DFT results

We ran DFT-r2SCAN on monoclinic RbHB2P2O9 (No. 14) and found that its isochoric specific heat capacity (298 K) is 0.644 kJ/(kg K). When Cd2SnGeP4 (I-4) is calculated with r2SCAN + SOC (remark: The undoped crystal's own electrons and holes change the coefficient by 10 μV/K or more up to 10¹⁸ per cm³ at 900 K, and the second set's often at heavier doping and lower temperature too. Those values hang on the gap, and on giving electrons and holes the same relaxation time. r2SCAN usually makes a gap too narrow. HSE06 gives these bands a gap of 1.44 eV), the thermoelectric power of the undoped crystal at 600 K with density-of-states scattering is -838 uV/K and the thermoelectric power of the undoped crystal at 900 K with density-of-states scattering is -548 uV/K. When orthorhombic NaCaVO4 (No. 63) is calculated with DFT-r2SCAN, the electronic part of the relative permittivity (εel) is 3.15, the ionic dielectric constant ε_ion is 9.73, the optical index n is 1.77, the birefringence Δn is 0.027, the sub-bandgap reflectance is 0.078 and the optical polarizability is 9.65 Å³ per formula unit. When cubic CoPt7 (No. 225) is calculated with DFT-r2SCAN, the first moment of the normalized cobalt partial phonon density of states is 160 1/cm and the first moment of the normalized platinum partial phonon density of states is 121 1/cm. We ran DFT-HSE06 on orthorhombic Ge2SiS6 (No. 72) and found that its electronic part of the relative permittivity (εel) is 5.03, its optical index n is 2.24, its birefringence Δn is 0.058, its sub-bandgap reflectance is 0.147 and its optical polarizability is 29.7 Å³ per formula unit. We ran DFT-r2SCAN on monoclinic Ca2InRuO6 (No. 14) and found that its Ca RMS displacement per axis at 298 K is 0.084 Å, its In RMS displacement per axis at 298 K is 0.063 Å, its Ru RMS displacement per axis at 298 K is 0.054 Å and its O RMS displacement per axis at 298 K is 0.084 Å. When orthorhombic MgCdTe2 (No. 26) is calculated with r2SCAN+rVV10, the Te rms displacement from equilibrium along a, ⟨u_a²⟩^(1/2), at 298 K is 0.133 Å, the rms displacement of Te along the b axis at 298 K is 0.134 Å and the 298 K rms displacement ⟨u_c²⟩^(1/2) of tellurium atoms is 0.134 Å. We ran r2SCAN+U and HSE06 on trigonal SrCoAsO6 (No. 149) (remark: signs depend on the cell's orientation) and found that its piezoelectric stress coefficient e14 is -0.04 C/m2 and its piezoelectric stress coefficient e22 is -0.09 C/m2. When cubic Ca2NF (No. 227) is calculated with DFT-r2SCAN, the isochoric specific heat capacity (298 K) is 0.763 kJ/(kg K). When tetragonal perovskite PbTiO3 is calculated with DFT-r2SCAN, the 298 K rms displacement ⟨u_c²⟩^(1/2) of lead atoms is 0.088 Å, the r.m.s. amplitude of thermal vibration of Pb transverse to the c-axis at T = 298 K is 0.091 Å, the 298 K rms displacement ⟨u_c²⟩^(1/2) of titanium atoms is 0.080 Å, the r.m.s. amplitude of thermal vibration of Ti transverse to the c-axis at T = 298 K is 0.064 Å, the 298 K rms displacement ⟨u_c²⟩^(1/2) of oxygen atoms is 0.098 Å and the r.m.s. amplitude of thermal vibration of O transverse to the c-axis at T = 298 K is 0.089 Å. We ran HSE06 + SOC on holes in the valence band of orthorhombic SrMgF4 (No. 36) (remark: The holes are so heavy that they may hop rather than move in bands, which the calculation assumes) and found that its peak thermoelectric power factor per relaxation time at room temperature is 16 ×10¹⁰ W/(m K² s), its peak thermoelectric power factor per relaxation time at 600 K is 18 ×10¹⁰ W/(m K² s) and its peak thermoelectric power factor per relaxation time at 900 K is 17 ×10¹⁰ W/(m K² s). We ran r2SCAN+rVV10 on YAgTe2 (P3m1) (at 300 K) and found that its lattice thermal conductivity (kL) is 0.93 W m-1 K-1, its phonon thermal conductivity of the isotopically pure crystal is 0.94 W m-1 K-1, its lattice thermal conductivity including grain-boundary scattering (100 nm grains) is 0.68 W m-1 K-1, its thermal diffusivity of the lattice is 0.72 mm²/s, its heat capacity at constant volume (Cv) is 1.29 MJ/(m³ K) and its anharmonic phonon linewidth as a percentage of phonon frequency (weighted by heat capacity) is 6.0. We ran DFT-r2SCAN on monoclinic CuNb2O6 (P21/c) and found that its phonon free energy at 50 K is 69 meV/atom, its phonon free energy at 100 K is 68 meV/atom, its phonon free energy at 200 K is 60 meV/atom, its phonon free energy at 298 K is 44 meV/atom, its phonon free energy at 600 K is -38 meV/atom and its phonon free energy at 1000 K is -203 meV/atom. When holes in the valence band of CuAu-type CuInSe2 is calculated with r2SCAN + SOC (remark: The undoped crystal's own electrons and holes change the coefficient by 10 μV/K or more up to 10¹⁹ per cm³ at 300 K, up to 10²⁰ at 600 K and up to 10²⁰ at 900 K, and the second set's often at heavier doping and lower temperature too. Those values, of which some even have their sign reversed, hang on the gap, and on giving electrons and holes the same relaxation time. r2SCAN usually makes a gap too narrow), the S at carrier concentration 1e+18 cm⁻³ and T = 600 K is -55 uV/K, the S at carrier concentration 1e+19 cm⁻³ and T = 600 K is 42 uV/K, the S at carrier concentration 1e+20 cm⁻³ and T = 600 K is 245 uV/K and the S at carrier concentration 1e+21 cm⁻³ and T = 600 K is 116 uV/K. When trigonal Cd2Ru(CN)6 (No. 162) is calculated with DFT-r2SCAN, the Fröhlich coupling constant α for electrons is 2.51, the Eb (electron polaron) is 85 meV, the electron effective mass including polaronic renormalisation is 1.3 m0, the Fröhlich polaron coupling constant for holes is 3.67, the hole polaron binding energy is 126 meV and the polaron effective mass mp* (holes) is 3.8 m0. We ran DFT-r2SCAN on orthorhombic CdPt3O6 (No. 65) (evaluated at temperature T = 300 K) and found that its median mean free path Λ of thermal energy carriers is 180 nm, its median group velocity of heat-carrying phonons is 2.7 km s⁻¹ and its κ-weighted median phonon relaxation time is 57 ps.